Calculated properties

r²SCAN+rVV10//rev-vdW-DF2 gives cleavage of hydrogen from surface-bound AlH2(CH3), with AlH(CH3) and H both staying adsorbed, on Ni2Al3(10-11) terminated by aluminum (remark: the same calculation in rev-vdW-DF2 missed its lab check) an E_a from the adsorbed reactant of 0.36 eV and a transition-state level on the energy profile, with the gas-phase reactant as zero of -2.25 eV.
optB88-vdW//rev-vdW-DF2 gives the surface step Al(CH3)3* → Al(CH3)2* + CH3* on aluminum/copper-terminated η2-CuAl(001), cell axes b < c < a (remark: the same calculation in rev-vdW-DF2 missed its lab check) an E_a from the adsorbed reactant of 0.03 eV and a transition-state level on the energy profile, with the gas-phase reactant as zero of -1.23 eV.
rev-vdW-DF2 gives the reaction RhCl(PF3)2* → RhCl(PF3)* + PF3* on Rh(111) precovered with 7.6 CO per nm² (1.57 nm² cell) (remark: this method missed its lab check on clean surfaces' barriers; the barrier may be too high, as the path starts above the reactants' lowest state; an earlier saddle may be higher) an E_a from the adsorbed reactant of 0.43 eV, a transition-state level on the energy profile, with the gas-phase reactant as zero of -2.13 eV and a change in transition-state energy from the clean surface, with both energies relative to the gas of 1.07 eV.
optB88-vdW//rev-vdW-DF2 gives the reaction CoO(iPr-amd)* → Co(iPr-amd)* + O* on Co(0001) (iPr-amd: N,N'-diisopropylacetamidinate) (remark: the same calculation in rev-vdW-DF2 missed its lab check; the barrier may be far too high, as the path may not begin at the reactant's lowest pose) an E_a from the adsorbed reactant of 0.67 eV.
RPBE//rev-vdW-DF2 predicts that the dissociation of adsorbed SiHCl3 into adsorbed SiHCl2 and Cl on PF3-precovered Co/Si-terminated CoSi(100) (4.3 PF3/nm²) (slab cell with a surface area of 1.17 nm²) (remark: an adsorbed state may be short-lived; the saddle has no imaginary mode on a rigid slab; an earlier saddle may be higher; the reactant is unbound in this method, so this means little) has an E_a from the adsorbed reactant of 2.57 eV.
optB88-vdW//rev-vdW-DF2 gives the reaction CH3CH2CCHCCHCH* → CH3CHCCHCCHCH* + H* on Co/Si-terminated CoSi2(110) (remark: the same calculation in rev-vdW-DF2 missed its lab check) an E_a from the adsorbed reactant of 0.55 eV.
RPBE//rev-vdW-DF2 predicts that the reaction Ni(acac)2* → Ni(acac)* + acac* on Ni/Si-terminated NiSi(111) precovered with 2.6 Si per nm² (1.54 nm² cell, acac: acetylacetonate) (remark: DFT didn't follow the whole path; the reactant is unbound in this method, so this means little; the top lies below the separated reactants or products) has an E_a from the adsorbed reactant of -0.09 eV.
r²SCAN+rVV10//rev-vdW-DF2 gives the bond-breaking step CH3CH2I* → CH3CHI* + H* on bromine-precovered molybdenum (110), 5.3 Br nm⁻² (slab cell with a surface area of 1.12 nm²) (remark: the same calculation in rev-vdW-DF2 missed its lab check on clean surfaces' barriers; the layer rearranges into a higher form than its reference, and a lower one may exist; the path may rise further; only an estimate, as no saddle converged; further bonds break past the saddle; the top lies below the separated reactants or products) an E_a from the adsorbed reactant of 0.38 eV.
r²SCAN+rVV10//rev-vdW-DF2 predicts that the bond-breaking step IrF6* → IrF5* + fluorine adatom on iridium (211) with a preadsorbed CH3 density of 6.4 nm⁻² (slab cell with a surface area of 1.09 nm²) (remark: the same calculation in rev-vdW-DF2 missed its lab check on clean surfaces' barriers) has an E_a from the adsorbed reactant of 0.27 eV and a transition-state level on the energy profile, with the gas-phase reactant as zero of -2.71 eV.
r²SCAN+rVV10//rev-vdW-DF2 gives the reaction MoH2Cp2* → MoH2(Cp)* + (Cp)* on Si-terminated Mo5Si3(110) (remark: the same calculation in rev-vdW-DF2 missed its lab check; the saddle has no imaginary mode on a rigid slab; DFT didn't follow the whole path) an E_a from the adsorbed reactant of 0.36 eV and a transition-state level on the energy profile, with the gas-phase reactant as zero of -1.34 eV.
r²SCAN+rVV10//rev-vdW-DF2 predicts that cyclo[CH(SiI2)CHCHCHCH]* → (Cp)* + SiI2* on the Sc/Si-terminated ScSi(010) surface (axes c < a < b) (remark: the same calculation in rev-vdW-DF2 missed its lab check; a reactant or product has no intact minimum; further bonds break past the saddle) has an E_a from the adsorbed reactant of 0.48 eV.
optB88-vdW//rev-vdW-DF2 gives the reaction SiH2I2* → SiH2I* + I* on Ni-terminated δ-Ni2Si(100) (axes b < a < c) precovered with 2.9 PF3 per nm² (slab cell with a surface area of 1.05 nm²) (remark: the same calculation in rev-vdW-DF2 missed its lab check on clean surfaces' barriers; the layer rearranges into a higher form than its reference, and a lower one may exist; a pose with a barely broken bond is lower; an adsorbate has partly split; an adsorbed state may be short-lived; it may split as it lands) an E_a from the adsorbed reactant of 0.28 eV.
optB88-vdW//rev-vdW-DF2 gives Si3H8* → SiH3SiHSiH3* + H* on Cl-precovered, Si-terminated NbSi2(10-12) (9.1 Cl/nm²) (slab cell with a surface area of 1.53 nm²) (remark: the same calculation in rev-vdW-DF2 missed its lab check on clean surfaces' barriers; the surface itself rearranges; an adsorbed state may be short-lived; it may split as it lands; the layer has a lower arrangement that the search missed; the barrier may be too high, as the path starts above the reactants' lowest state; the layer rearranges into a higher form than its reference, and a lower one may exist; the search may have missed a lower arrangement of the layer; may include a further rebuilding of the surface) an E_a from the adsorbed reactant of 2.41 eV.
r²SCAN+rVV10//rev-vdW-DF2 gives the reaction Mo((CH3)3CN)2(N(CH3)2)* → Mo((CH3)3CN)2* + N(CH3)2* on Mo/Si-terminated tetragonal MoSi2(110) (remark: the same calculation in rev-vdW-DF2 missed its lab check) an E_a from the adsorbed reactant of 0.54 eV.
optB88-vdW//rev-vdW-DF2 gives the reaction Ru(chd)(CO)3* → Ru(CO)3* + chd* on Ru(10-15) precovered with 11.8 H per nm² (1.69 nm² cell, chd: 1,3-cyclohexadiene) (remark: the same calculation in rev-vdW-DF2 missed its lab check on clean surfaces' barriers; an adsorbed state may be short-lived; DFT didn't follow the whole path) an E_a from the adsorbed reactant of 1.25 eV.
optB88-vdW//rev-vdW-DF2 predicts that the reaction PH2* → PH* + H* on Al-terminated NiAl(100) (remark: the same calculation in rev-vdW-DF2 missed its lab check) has an E_a from the adsorbed reactant of 0.68 eV.